Computed values

Q: What does vdW-DF-cx give for neutral antisite Si on the Li sublattice in tetragonal Li2BaSiTe4 (space group I-42m) (32-atom cell, from the pure elements) (remark: doubtful: it includes the strain energy of another functional's geometry)?
A: The energy of formation is 3.5 eV.

Q: What does MGGAC give for a Se substitutional on P in monoclinic K2NaInP2 (space group C2/c) (1 in 8) (remark: doubtful: the moment doesn't fit the electron count, so bands are partly filled on this k-mesh)?
A: The net spin magnetization integrated over the cell is 0.572 μB and the highest spin magnetic moment among all atomic sites is 0.102 μB.

Task: estimate the optB88-vdW result for a neutral Ir-site vacancy (site 1 of 3) in rhombohedral K3Ir2O6 (space group R-3) (44-atom cell).
Answer: net spin magnetization integrated over the cell 3 μB

Q: What does PBEsol give for the (001) surface of MgTi4O8 (space group F-43m) (12.6 Å film) (remark: doubtful: the k-mesh, or the interpolation on it, may be too coarse)?
A: The work function φ is 3.4 eV.